DFT results

At the MS0 level, CuIr2Sn in Fm-3m, cubic shows an electronic DOS in a window of about ±0.2 eV centered on the Fermi energy of 0.334 states/eV per atom and a mean magnitude of the group velocity on the Fermi surface of 6.929 10⁵ m/s.
According to r2SCAN, Ag3Cu5 in Amm2, orthorhombic has an average volume per atom of 13.7 Å^3/atom.